DFT results

| Formula | Space group | Functional | Remark | Result |
|---|---|---|---|---|
| monoclinic CsNaPdO2 | C2/m, #12 | HISS | doubtful | directionally averaged hole effective mass (harmonic mean) 2.612 m0 |
| tetragonal CdSc2S4 | P-42m, #111 | r2SCAN | - | directionally averaged hole effective mass (harmonic mean) 1.619 m0 |
| tetragonal Sr4AsBiO | I4mm, #107 | optPBE-vdW | doubtful | directionally averaged hole effective mass (harmonic mean) 0.270 m0 |
| trigonal SrAg2Se2 | P-3m1, #164 | PBEsol | - | directionally averaged hole effective mass (harmonic mean) 0.163 m0; Voigt–Reuss–Hill shear modulus 17.12 GPa; Hill-averaged Young's modulus 46.68 GPa; elastic stiffness constant C11 91.93 GPa; elastic stiffness constant C12 42.82 GPa |
| hexagonal K2SeS | P63mc, #186 | LDA | - | directionally averaged hole effective mass (harmonic mean) 0.860 m0 |
| monoclinic B2BrI5 | Pm, #6 | PBEsol+D3(BJ) | doubtful | directionally averaged hole effective mass (harmonic mean) 1.221 m0 |
| monoclinic Li2LaLuTe4 | P2/m, #10 | AM05 | - | directionally averaged hole effective mass (harmonic mean) 0.472 m0 |
| orthorhombic Li2CdSnTe2Se2 | Fmm2, #42 | r2SCAN | doubtful | directionally averaged hole effective mass (harmonic mean) 0.432 m0 |
| rhombohedral TiSi3C4 | R3m, #160 | OFR2 | - | directionally averaged hole effective mass (harmonic mean) 0.701 m0 |
| trigonal SnBi4S7 | P-3m1, #164 | r2SCAN+rVV10 | doubtful | directionally averaged hole effective mass (harmonic mean) 0.687 m0 |
| tetragonal Be2CdPbSe4 | I-4, #82 | LDA | - | directionally averaged hole effective mass (harmonic mean) 0.490 m0 |
| orthorhombic Sr3ZnO4 | Cmmm, #65 | r2SCAN | doubtful | directionally averaged hole effective mass (harmonic mean) 0.919 m0 |
| monoclinic KAgCdSe2 | P2/c, #13 | PBEsol | - | directionally averaged hole effective mass (harmonic mean) 0.770 m0; Voigt–Reuss–Hill shear modulus 6.49 GPa; Hill-averaged Young's modulus 17.49 GPa; isotropic Poisson ratio (VRH) 0.348; aggregate compressional wave velocity V_P 2.371 km s⁻¹; v_t (polycrystal) 1.145 km s⁻¹ |
| rhombohedral CsInO2 | R3m, #160 | PBEsol | - | directionally averaged hole effective mass (harmonic mean) 0.873 m0; Voigt–Reuss–Hill shear modulus 36.00 GPa; Hill-averaged Young's modulus 95.37 GPa; elastic stiffness constant C11 175.3 GPa; elastic stiffness constant C12 71.46 GPa |
| monoclinic Rb2YScS4 | P2/m, #10 | mBEEF | - | directionally averaged hole effective mass (harmonic mean) 0.637 m0 |
| cubic BaLu2Se4 | Fd-3m, #227 | r2SCAN | - | directionally averaged hole effective mass (harmonic mean) 0.831 m0 |
| Ba2Ag2IBr5 | Cm | r2SCAN | - | directionally averaged hole effective mass (harmonic mean) 1.128 m0; Γ-point frequency of the computational cell's topmost phonon branch 148.9 cm⁻¹; mixing energy relative to BaAgI3 and BaAgBr3 in the C2/m structure 8.068 meV/atom |
| monoclinic NaSr2AcTe2Se2 | P2/m, #10 | MS-B86bl | - | directionally averaged hole effective mass (harmonic mean) 0.597 m0; mixing energy relative to NaSr2AcTe4 and NaSr2AcSe4 in the P2/m structure 11.44 meV/atom |
| CsAgS | P4/nmm | PBEsol | doubtful | directionally averaged hole effective mass (harmonic mean) 0.781 m0 |
| trigonal RaCd2As2 | P-3m1, #164 | r2SCAN | - | directionally averaged hole effective mass (harmonic mean) 0.107 m0 |
| Cd4ZnSTe4 | R3m | SCAN+rVV10 | - | directionally averaged hole effective mass (harmonic mean) 0.203 m0 |
| rhombohedral Al3PO7 | R3m, #160 | AM05 | - | directionally averaged hole effective mass (harmonic mean) 2.810 m0 |
| monoclinic SrCaBi4O8 | Cm, #8 | EV93 | doubtful | directionally averaged hole effective mass (harmonic mean) 2.036 m0 |
| monoclinic K2In2As2O | C2/m, #12 | r2SCAN | doubtful | directionally averaged hole effective mass (harmonic mean) 0.620 m0 |